First-principles data

fluorinated β-Ga2O3(010) with 11.6 F/nm², reaction Ga* + 3 F* + 3 SiI4(g) → Ga vacancy + GaI3(g) + 3 SiFI3(g) at a top Ga atom (originally bonded to 3 F and 2 O), simulation cell with a 1.37 nm² cross-section parallel to the surface by ωB97M-V//r²SCAN+rVV10 (remark: r2SCAN+rVV10 missed its lab check on which materials etch; the surface is metastable, as it has a lower form) → overall reaction energy per atom removed 1.46 eV
bulk crystalline ZrF4 [C2/c], etch reaction ZrF4(s) + HI(g) → ZrF3I(g) + HF(g) by r²SCAN+rVV10 → overall reaction energy per atom removed 2.89 eV
bulk crystalline LaCl3 [P63/m], etch reaction LaCl3(s) + 3 CH4(g) → La(CH3)3(g) + 3 HCl(g) by ωB97M-V//r²SCAN+rVV10 (remark: only r2SCAN+rVV10 has a lab check's verdict) → overall reaction energy per atom removed 12.16 eV
bulk crystalline NiCl2 [R-3m], etch reaction NiCl2(s) + HCOOH(g) → NiCl(HCOO)(g) + HCl(g) by ωB97M-V//r²SCAN+rVV10 (remark: only r2SCAN+rVV10 has a lab check's verdict) → overall reaction energy per atom removed 2.81 eV
α-AlF3(01-12) with one added AlF3 unit, reaction Al* + 3 F* + H(Me2amd)(g) → AlF2(Me2amd)(g) + HF(g) (Me2amd = N,N'-dimethylacetamidinate) at the added Al atom (originally bonded to 5 F), 1.92 nm² cell by rev-vdW-DF2//r²SCAN+rVV10 (remark: r2SCAN+rVV10 missed its lab check on which materials etch) → overall reaction energy per atom removed 2.49 eV
MgF2 (110), reaction Mg* + 2 F* + NH3(g) → Mg vacancy + MgF2(NH3)(g) at a top Mg atom (originally bonded to 5 F), simulation cell with a 1.58 nm² cross-section parallel to the surface by HSE06-D3(BJ)//r²SCAN+rVV10 (remark: not checked against measurements) → overall reaction energy per atom removed 4.70 eV
(111)-oriented bixbyite In2O3 with a clean surface, reaction In* + 3 HCl(g) + 2 CH3CN(g) → In vacancy holding 3 H + InCl3(CH3CN)2(g) at a top In atom (originally bonded to 5 O), simulation cell with a 1.78 nm² cross-section parallel to the surface by rev-vdW-DF2//r²SCAN+rVV10 (remark: not checked against measurements) → overall reaction energy per atom removed -2.50 eV
bulk crystalline Y2O3 [Ia-3], etch reaction 1/2 Y2O3(s) + 3 HCl(g) + NH3(g) → YCl3(NH3)(g) + 1.5 H2O(g) by r²SCAN+rVV10 → overall reaction energy per atom removed -0.32 eV
bulk MgCl2 [R-3m], etch reaction MgCl2(s) + 2 CH3OH(g) → Mg(OCH3)2(g) + 2 HCl(g) by HSE06-D3(BJ)//r²SCAN+rVV10 (remark: only r2SCAN+rVV10 has a lab check's verdict) → overall reaction energy per atom removed 4.61 eV
ZnF2(110) with one added ZnF2 unit, reaction Zn* + 2 F* + Hhfac(g) → ZnF(hfac)(g) + HF(g) at the added Zn atom (originally bonded to 5 F), 1.65 nm² cell by rev-vdW-DF2//r²SCAN+rVV10 (remark: r2SCAN+rVV10 missed its lab check on which materials etch) → overall reaction energy per atom removed 1.43 eV
amorphous Al2O3 surface with an F coverage of 7.2 nm⁻², reaction Al* + 3 F* + pyridine(g) → Al vacancy + AlF3(py)(g) (py = pyridine) at a top Al atom (originally bonded to 2 O and 2 F), simulation cell with a 1.11 nm² cross-section parallel to the surface by rev-vdW-DF2//r²SCAN+rVV10 (remark: not checked against measurements; one patch of a glass that a learned potential made; the surface is metastable, as it has a lower form) → overall reaction energy per atom removed 0.92 eV
a-HfF4, reaction Hf* + 4 F* + H2(g) → Hf vacancy + HfHF3(g) + HF(g) at a top Hf atom (originally bonded to 6 F), simulation cell with a 1.39 nm² cross-section parallel to the surface by ωB97M-V//r²SCAN+rVV10 (remark: r2SCAN+rVV10 missed its lab check on which materials etch; one site of one small amorphous model) → overall reaction energy per atom removed 5.05 eV